Calculations on a Si dangling bond backed by two C and one N near the nitrided SiO$_2$/4H-SiC(11$\bar{2}$0) interface (0.6 Å into the 4H-SiC from interface 1, total charge 0, reaction: Si• + H2O → Si-OH + H) with HISS (remark: one path at one site in one model; the bonds that change differ from those named; not checked against measurements) yield a transition-state energy relative to the isolated neutral dangling bond and gas-phase H$_2$O of 1.03 eV and an E$_{FS}$ relative to neutral DB + H$_2$O(g) of -0.13 eV.

With r²SCAN, we obtain for a near-interface As dangling bond in Al$_2$O$_3$/In$_{0.5}$Ga$_{0.5}$As(110) with two As-Ga back bonds and one As-In back bond (1.0 Å into the In0.5Ga0.5As from interface 1, the upper (110) face of In0.5Ga0.5As against Al2O3, total charge 0, reaction: As• + H2O → As-OH + H) (remark: one path at one site in one model; the released atom ends up bonded, not free; an end point may not be fully relaxed; more than one step, with one saddle converged; not checked against measurements) a transition-state energy relative to the isolated neutral dangling bond and gas-phase H$_2$O of 1.22 eV.

With r²SCAN, we obtain for a Ge dangling bond with mixed back-bonding (two Si, one Ge) near SiO$_2$-covered relaxed Si$_{0.5}$Ge$_{0.5}$(001) (1.4 Å into the Si0.5Ge0.5 from interface 1, total charge 0, reaction: Ge• + H2O → Ge-OH + H) (remark: one path at one site in one model; the released atom ends up bonded, not free; more than one step, with one saddle converged; not checked against measurements) a transition-state energy relative to the isolated neutral dangling bond and gas-phase H$_2$O of 1.54 eV.